Calculated properties

Formula, Space group, Theory, Spontaneous polarization [μC/cm²]
trigonal Zn4MgSe5, P3m1, "r2SCAN, at 0 K, by one route", 56.7
orthorhombic Cd2MgS3, Cmc21, "r2SCAN, at 0 K, by one route", 53.3
KNa2GdBr6, R3, "r2SCAN+rVV10, at 0 K, by one route", 2.8
orthorhombic CdCu2SiS4, Pmn21, "r2SCAN, at 0 K, by one route", 66.0
tetragonal GaZn2CuTe4, I-42m, "r2SCAN+rVV10, at 0 K, by one route", 0
stannite Cu2ZnSiTe4, I-42m, "r2SCAN+rVV10, at 0 K, by one route", 0
orthorhombic AlGd3O6, Cmc21, "r2SCAN+rVV10, at 0 K, by one route", 29.7